Relaxed structures from a DFT study of Sb on Se's site in Ge4SeS3 (P-1)

They can include metastable forms and reference structures, such as a clean host or a free molecule. Learned potentials proposed many of the starting structures, and made any amorphous part.

A periodic cell (Ge32S24SbSe7, charge +3, net moment 2 μB), relaxed in DD-RSH-CAM:
64
Lattice="2.3529 -11.3034 -0.0003 -11.5463 -0.0593 -0.0006 -3.515 2.8268 -10.6645" pbc="T T T"
Ge -1.3 -7.242 -10.061
Ge -6.881 -7.378 -9.495
Ge -8.015 -1.792 -9.464
Ge -10.279 -4.683 -9.378
Ge -4.599 -4.569 -9.393
Ge -2.261 -1.819 -9.431
Ge -5.639 1.023 -9.403
Ge -11.368 0.938 -9.345
S -3.449 -7.843 -9.157
S -12.711 -5.04 -9.155
S -9.252 -7.921 -9.078
S -6.978 -4.977 -9.085
S -10.389 -2.262 -9.114
S -4.637 -2.158 -9.086
S -13.791 0.55 -9.121
S -8.028 0.634 -9.121
Se -6.277 -7.81 -6.989
S -9.756 -5.093 -6.989
S -4.042 -4.98 -7.043
S -10.842 0.548 -7.017
S -5.088 0.645 -7.018
Se -1.726 -2.18 -6.934
Se -7.553 -2.118 -6.947
Ge -9.089 -7.342 -6.809
Ge -3.769 -7.348 -6.792
Ge -1.676 -4.739 -6.778
Ge -10.713 -1.863 -6.758
Ge -2.744 0.51 -6.843
Ge -8.462 0.944 -6.767
Ge -7.375 -4.624 -6.7
Ge -5.047 -1.775 -6.708
Sb -11.315 -8.439 -5.681
Ge -4.211 -9.524 -3.981
Ge -11.08 -3.846 -3.98
Ge -5.377 -3.838 -3.987
Ge -8.832 -1.159 -4.031
Ge -3.225 -1.069 -3.965
Ge -7.794 -6.673 -3.935
Ge -2.077 -6.622 -3.806
Se -5.265 -6.383 -3.759
Se -12.187 -0.76 -3.832
Se -6.335 -0.738 -3.756
Ge -9.831 -9.669 -3.74
S -7.629 -9.126 -3.704
S -8.708 -3.546 -3.668
S -2.996 -3.453 -3.68
S -1.881 -9.054 -3.543
Se -11.067 -6.346 -3.543
S -4.703 -9.161 -1.611
S -8.104 -6.299 -1.563
S -5.799 -3.527 -1.604
S -0.051 -3.456 -1.613
S -9.257 -0.711 -1.649
S -3.506 -0.649 -1.596
S 1.081 -9.077 -1.542
S -2.447 -6.223 -1.495
Ge -7.014 -9.624 -1.319
Ge -8.183 -3.867 -1.295
Ge -2.496 -3.792 -1.309
Ge -11.606 -1.152 -1.318
Ge -1.382 -9.583 -1.22
Ge -4.821 -6.705 -1.24
Ge -5.878 -1.122 -1.247
Ge -10.428 -6.64 -1.059
